With r2SCAN on HSE06 geometries, we obtain for the oxygen–vacancy complex (OC–VC) in C (Fd-3m) (charge -1, spin 3/2, about Cs symmetry, nucleus: C with 4 C at 1.53 to 1.55 Å, 2.34 Å from the atom with the most spin, mean of 2 alike) (remark: the ground state is unsure; in a test radical the isotropic part was over 25% off the all-electron value) an isotropic HFCC for ¹³C of 15.0 MHz and a b(¹³C) (where A∥ = a + 2b) of 1.47 MHz. Calculations on a magnesium dopant on a silicon site (MgSi) in 4H-SiC (P63mc) (4H polytype, charge -1, spin 1/2, on the quasi-cubic site of Si, about Cs symmetry, nucleus: C with 3 Si at 1.82 to 1.83 Å and 1 Mg at 2.08 Å, 3.45 Å from the atom with the most spin, mean of 2 alike) with r2SCAN on HSE06 geometries (remark: in a test radical the isotropic part was over 25% off the all-electron value) yield an isotropic HFCC for ¹³C of 9.55 MHz and a b(¹³C) (where A∥ = a + 2b) of 7.37 MHz.